[DFT (r2SCAN)] orthorhombic BaMgPd2 (space group Pmmn): dip position in the reflection spectrum = 450 nm, reflectance at the dip = 39 %